{"formula": "HfSeTe (100) surface", "sg": "F-43m, no. 216", "case": "9.7 Å thick layer", "xc": "HISS", "remark": "doubtful: it includes the strain energy of another functional's geometry", "surface energy [J/m²]": 0.76}
{"formula": "IrNiCuAl (110) surface", "sg": "F-43m, no. 216", "case": "4.1 Å thick layer", "xc": "GGA-PBEsol", "surface energy [J/m²]": 2.17}
{"formula": "Ge₆SiC (010) surface", "sg": "Cm, no. 8", "case": "9.4 Å thick layer", "xc": "GGA-PBEsol", "surface energy [J/m²]": 0.76}
{"formula": "ScHf₄Zn₅ (110) surface", "sg": "P4/mmm, no. 123", "case": "9.2 Å thick layer", "xc": "HISS", "remark": "doubtful: it includes the strain energy of another functional's geometry", "surface energy [J/m²]": 1.89}